DFT results

MgCuNiAl in F-43m
functional: LDA
average DOS within approximately ±0.2 eV of the Fermi level: 0.344 states/eV per atom
mean Fermi velocity ⟨v$_F$⟩: 8.908 10⁵ m/s

SrAu$_2$GaSn in I$\bar{4}$m2
functional: r²SCAN+SOC
average DOS within approximately ±0.2 eV of the Fermi level: 0.402 states/eV per atom

Pd$_2$CuAl in P4/mmm
functional: LDA
average DOS within approximately ±0.2 eV of the Fermi level: 0.176 states/eV per atom
mean Fermi velocity ⟨v$_F$⟩: 7.296 10⁵ m/s

Y$_2$NiAg in Amm2, +4.5% shear strain between [001] and [100]
functional: r2SCAN
average DOS within approximately ±0.2 eV of the Fermi level: 0.637 states/eV per atom
mean Fermi velocity ⟨v$_F$⟩: 4.116 10⁵ m/s
energy relative to the unstrained structure: 3.633 meV per atom
τ: 1.161 GPa

Mn2CoGe in F-43m
functional: LDA
average DOS within approximately ±0.2 eV of the Fermi level: 0.844 states/eV per atom
mean Fermi velocity ⟨v$_F$⟩: 1.314 10⁵ m/s
spin polarization near the Fermi level: 91.34 %
maximum local spin moment: 2.402 μB

Ag$_2$Pd$_3$Sn$_2$ in R3m
functional: PBEsol
average DOS within approximately ±0.2 eV of the Fermi level: 0.311 states/eV per atom
Hill shear modulus: 28.55 GPa
Hill-averaged Young's modulus: 79.72 GPa
elastic constant C$_{11}$: 177.4 GPa
elastic constant C$_{12}$: 127.2 GPa
elastic constant C$_{13}$: 91.21 GPa

Ru$_2$NiCu in R$\bar{3}$m
functional: HSE06
average DOS within approximately ±0.2 eV of the Fermi level: 0.792 states/eV per atom
mean Fermi velocity ⟨v$_F$⟩: 4.798 10⁵ m/s

LaZnSi in P4/nmm, on the lattice of LaZnAl
functional: optB88-vdW
average DOS within approximately ±0.2 eV of the Fermi level: 0.927 states/eV per atom

ZnLaSn in P4/nmm, on the lattice of MgLaSn
functional: r2SCAN
average DOS within approximately ±0.2 eV of the Fermi level: 0.736 states/eV per atom
isotropically averaged Drude plasma energy: 3.210 eV
ab-plane unscreened plasma frequency: 3.609 eV
ω$_p$ ∥ c: 2.205 eV
ρ × λ (directional average): 20.10 10⁻¹⁶ Ω m²
(ρλ)_ab: 17.06 10⁻¹⁶ Ω m²

Pt$_3$GeSi$_2$ in C222
functional: HSE06
remark: doubtful
average DOS within approximately ±0.2 eV of the Fermi level: 0.289 states/eV per atom
Hill shear modulus: 19.55 GPa
Hill-averaged Young's modulus: 56.46 GPa
Poisson's ratio ν$_H$ in the Hill approximation: 0.444
polycrystalline P-wave velocity: 3.960 km/s
S-wave velocity of the polycrystalline material: 1.257 km/s

Ni$_5$PTe$_2$ in I4/mmm, on the lattice of Ni5AsTe2
functional: r2SCAN
average DOS within approximately ±0.2 eV of the Fermi level: 0.639 states/eV per atom

TiWN$_2$ in P$\bar{6}$m2
functional: HSE06
average DOS within approximately ±0.2 eV of the Fermi level: 0.320 states/eV per atom
mean Fermi velocity ⟨v$_F$⟩: 6.570 10⁵ m/s

Pt$_8$Sn in I4/mmm
functional: r²SCAN+rVV10
average DOS within approximately ±0.2 eV of the Fermi level: 0.933 states/eV per atom

B19 TiPd, +2.4% biaxial strain in the (100) plane
functional: BEEF-vdW
average DOS within approximately ±0.2 eV of the Fermi level: 1.395 states/eV per atom
mean Fermi velocity ⟨v$_F$⟩: 2.529 10⁵ m/s
energy relative to the unstrained structure: 11.28 meV per atom
mean in-plane stress σ$_∥$ (positive = tensile): 4.717 GPa

PdGaO$_2$ in P6$_3$/mmc
functional: MS2
average DOS within approximately ±0.2 eV of the Fermi level: 0.109 states/eV per atom

Ti$_2$Mg in I4/mmm
functional: HISS
average DOS within approximately ±0.2 eV of the Fermi level: 0.327 states/eV per atom
mean Fermi velocity ⟨v$_F$⟩: 3.560 10⁵ m/s

WC-type hafnium monosulfide
functional: LDA (VWN)
average DOS within approximately ±0.2 eV of the Fermi level: 0.073 states/eV per atom

In$_4$SSe in C2/m, +2% biaxial strain in the (001) plane
functional: SCAN+rVV10
average DOS within approximately ±0.2 eV of the Fermi level: 0.265 states/eV per atom
energy relative to the unstrained structure: 3.100 meV per atom
mean in-plane stress σ$_∥$ (positive = tensile): 0.754 GPa

Ba$_2$Al in I4/mmm
functional: PBEsol+D3+SOC
average DOS within approximately ±0.2 eV of the Fermi level: 0.749 states/eV per atom
mean Fermi velocity ⟨v$_F$⟩: 4.501 10⁵ m/s

Ca$_2$PtNi$_3$ in R$\bar{3}$m
functional: r²SCAN+SOC
average DOS within approximately ±0.2 eV of the Fermi level: 0.842 states/eV per atom

MoSi2-type Ti$_2$Pd in I4/mmm, -4.5% biaxial strain in the (100) plane, other dimensions held
functional: MS-B86bl
average DOS within approximately ±0.2 eV of the Fermi level: 0.582 states/eV per atom
mean Fermi velocity ⟨v$_F$⟩: 4.400 10⁵ m/s
energy relative to the unstrained structure: 78.63 meV per atom
mean in-plane stress σ$_∥$ (positive = tensile): -18.37 GPa

Ga$_2$Al$_3$N$_3$P$_2$ in R3m
functional: LDA
average DOS within approximately ±0.2 eV of the Fermi level: 0.105 states/eV per atom

Ta4N3 in I4/mmm, +2.4% uniaxial strain along [001], other dimensions held
functional: r²SCAN+SOC
average DOS within approximately ±0.2 eV of the Fermi level: 0.266 states/eV per atom
energy relative to the unstrained structure: 12.05 meV per atom
uniaxial stress σ (positive in tension): 12.94 GPa

Rh$_2$IrSb in I4/mmm, on the lattice of Rh2CoSb
functional: PBEsol+SOC
average DOS within approximately ±0.2 eV of the Fermi level: 1.249 states/eV per atom

Pt$_4$SiGe$_3$ in Pmm2, on the lattice of Sn4SiGe3
functional: LDA
average DOS within approximately ±0.2 eV of the Fermi level: 0.859 states/eV per atom

MgZr$_2$Au$_3$ in P4/mmm, on the lattice of MgTi2Au3
functional: HISS
average DOS within approximately ±0.2 eV of the Fermi level: 0.498 states/eV per atom

Hg$_4$CdS$_3$Se$_2$ in I4mm
functional: r²SCAN+SOC
average DOS within approximately ±0.2 eV of the Fermi level: 0.367 states/eV per atom

LuAl2Si2 in P-3m1, +1.6% biaxial strain in the (0001) plane, other dimensions held
functional: mBEEF
average DOS within approximately ±0.2 eV of the Fermi level: 0.270 states/eV per atom
energy relative to the unstrained structure: 8.374 meV per atom
mean in-plane stress σ$_∥$ (positive = tensile): 5.161 GPa

TaSe2 in R-3m
functional: LDA+SOC
average DOS within approximately ±0.2 eV of the Fermi level: 0.584 states/eV per atom
mean Fermi velocity ⟨v$_F$⟩: 4.628 10⁵ m/s

CrAs2 in C2/m
functional: LDA (VWN)
average DOS within approximately ±0.2 eV of the Fermi level: 0.490 states/eV per atom

La$_2$Rh$_2$Ag in P2/m, +2.4% biaxial strain in the (001) plane
functional: BEEF-vdW
average DOS within approximately ±0.2 eV of the Fermi level: 0.636 states/eV per atom

Fe3Co4Ga in P4/mmm
functional: WC
average DOS within approximately ±0.2 eV of the Fermi level: 0.533 states/eV per atom
spin polarization near the Fermi level: -33.02 %
maximum local spin moment: 2.802 μB